Calculated properties

beta-silicon nitride (P6_3/m, hexagonal), Sb substitutional on Si, 1 in 12 by vdW-DF-C09 (remark: doubtful: it includes the strain energy of another functional's geometry) -> substitutional energy 7.29 eV
ScSi2TaO8 (I-4m2), Ge substituting for Si (site 1 of 2), 1 in 6 by MACE-MPA-0+D3(BJ) (machine-learned potential) -> substitutional energy 3.74 eV
hexagonal HgCaGeSe3 (P-6, hexagonal), Al substitutional on Ge, 1 in 6 by MACE-MPA-0 (machine-learned potential) -> substitutional energy -1.51 eV
trigonal MgZn5O6 (magnesium zinc oxide) (P3m1, trigonal), Cl substitutional on O (site 2 of 6), 1 in 18 by DFT (PBEsol) -> substitutional energy 2.29 eV
orthorhombic Mo3ReS8 (molybdenum rhenium sulfide) (Pmm2, orthorhombic), Se substitutional on S (site 4 of 4), 1 in 16 by MACE-MPA-0 (machine-learned potential) (remark: doubtful: it includes the strain energy of another functional's geometry) -> substitutional energy 0.24 eV
Pb6SeTe5 (P-1), Sb substituting for Te (site 2 of 3), 1 in 10 by PET-OMat-S (machine-learned potential) -> substitutional energy 1.28 eV
rhombohedral Hf3NbC4 (hafnium niobium carbide) (R-3m, rhombohedral), S substitutional on C (next to 6 Hf), 1 in 16 by PET-MAD-S 1.6 (machine-learned potential) -> substitutional energy -0.61 eV
monoclinic intermetallic AuCuAl2 (P2_1/m, monoclinic), Pd substitutional on Au, 1 in 8 by SevenNet-0 (machine-learned potential) -> substitutional energy -0.86 eV
calcite-type gallium borate, Si substitutional on B, 1 in 8 by SevenNet-l3i5 (machine-learned potential) -> substitutional energy 1.44 eV
rhombohedral ordered Ge0.75Si0.25 (R3m, rhombohedral), Al substitutional on Si, 1 in 7 by DFT (PBEsol) (remark: doubtful) -> substitutional energy 0.40 eV
tetragonal ordered Hf0.75Zr0.25N (P4/mmm, tetragonal), O substitutional on N (next to 2 Hf and 4 Zr), 1 in 16 by TPSS (remark: doubtful: it includes the strain energy of another functional's geometry) -> substitutional energy -1.24 eV
Cd2HgZnTe4 (I-4), Ga substituting for Hg, 1 in 4 by DFT (PBE) -> substitutional energy 0.24 eV
tetragonal ordered ZnTe0.5Se0.5 (P-4m2, tetragonal), Cl substitutional on Se, 1 in 8 by DFT (r2SCAN) (remark: doubtful) -> substitutional energy 1.36 eV
Sc3NTe3 (P-62m), C substituting for N, 1 in 4 by DFT (PBEsol) -> substitutional energy 3.68 eV
hexagonal AlTi4C2Sb (P-6m2, hexagonal), Sn substitutional on Al, 1 in 4 by DFT (PBEsol) -> substitutional energy -0.62 eV
Sr2ZrSnO6 (I4/m), Pb substituting for Sr, 1 in 6 by DFT (PBEsol) -> substitutional energy 4.22 eV
tetragonal Sn3CuO4 (tin copper oxide) (P4mm, tetragonal), In substitutional on Cu, 1 in 4 by SevenNet-l3i5 (machine-learned potential) (remark: doubtful: it includes the strain energy of another functional's geometry) -> substitutional energy -1.23 eV
trigonal TaNbC (tantalum niobium carbide) (P3m1, trigonal), Mo substitutional on Ta, 1 in 9 by DFT (PBE) -> substitutional energy 0.74 eV
orthorhombic AlGaNAs (Pmm2, orthorhombic), Si substitutional on N, 1 in 8 by PET-OMat-S (machine-learned potential) -> substitutional energy 1.38 eV
tetragonal CdZnGe2P4 (I-4, tetragonal), Au substitutional on Cd, 1 in 4 by DFT (PBEsol) -> substitutional energy 0.58 eV
rhombohedral MgCdZn2S4 (magnesium cadmium zinc sulfide) (R3m, rhombohedral), In substitutional on Zn (site 1 of 2), 1 in 8 by DFT (PBEsol) (remark: doubtful) -> substitutional energy 1.42 eV
monoclinic InGa2P3 (indium gallium phosphide) (Cm, monoclinic), Sn substitutional on P (next to 3 Ga and 1 In), under -3.6% of biaxial strain in the (11-20) plane ({110} on the underlying cubic axes), 1 in 12 by DFT (r2SCAN) -> substitutional energy 2.27 eV
monoclinic In3AsSb2 (Cm, monoclinic), Te substitutional on As, 1 in 5 by r2SCAN+rVV10 (remark: doubtful) -> substitutional energy 0.11 eV
Sc2Ge2Te5 (P-3m1), Br substituting for Te (next to 6 Ge), 1 in 20 by PET-OMat-S (machine-learned potential) (remark: doubtful: it includes the strain energy of another functional's geometry) -> substitutional energy 0.09 eV
α-calcium pentafluoroaluminate (C2/c, monoclinic), Ge substitutional on Al, 1 in 4 by PBE+D3(BJ) -> substitutional energy 6.43 eV
Hf8C5 (R-3m), O substituting for C (site 3 of 3), 1 in 10 by DFT (PBEsol) -> substitutional energy -3.78 eV
monoclinic MoSi5C6 (Cm, monoclinic), N substitutional on C (site 6 of 6), 1 in 18 by DFT (r2SCAN) -> substitutional energy -2.02 eV
tetragonal intermetallic Pt5Au3 (I4/mmm, tetragonal), Ag substitutional on Au (next to 4 Au and 8 Pt), 1 in 12 by DFT (PBE) -> substitutional energy -0.20 eV
SnGeO4 (P-421m), Bi substituting for Sn, 1 in 4 by DFT (PBEsol) -> substitutional energy 2.99 eV
t-tellurium, Cl on a lattice site, 1 in 27 by PBE+D3(BJ) -> substitutional energy -0.20 eV
rhombohedral ordered RuGe0.25Si0.75 (R3, rhombohedral), Mn substitutional on Ru (next to 1 Ge, 6 Ru and 6 Si), 1 in 16 by PET-OMat-S+D3(BJ) (machine-learned potential) -> substitutional energy 0.43 eV
trigonal BaNa2S2 (barium sodium sulfide) (P-3m1, trigonal), Se substitutional on S, 1 in 12 by DFT (r2SCAN) -> substitutional energy 0.10 eV